Computed values

CrTaF6 (space group P4/mmm) / DFT-LDA / net spin moment 0.34 μB/atom
USiSe (space group I4/mmm) / rev-vdW-DF2+SOC / net spin moment 0.37 μB/atom
barium hexafluoronickelate(IV) (BaNiF6), (11-20) film, around 11 angstroms thick, outermost fluorine swapped out for bromine / HSE12 (remark: doubtful: the run may have ended in a false, metastable or unconverged electronic or spin state) / net spin moment 0.21 μB/atom
BaCoTaO5 (space group C2/c) / vdW-DF-C09 / net spin moment 0.50 μB/atom
AuPt2Fe, (11-20) film, around 8 angstroms thick, outermost gold swapped out for silver / HSE06 hybrid DFT / net spin moment 1.02 μB/atom
Co4Mn (space group I4/m), (110) surface plane, 7.7 Å thick / r²SCAN+rVV10 / net spin moment 2.24 μB/atom
MnCu2SiS4 (space group I-42m) / DFT (PBEsol) / net spin moment 0.62 μB/atom
SnMnSe4 (space group P2/m), sheet, 2 layers thick / r²SCAN+rVV10 / net spin moment 0.50 μB/atom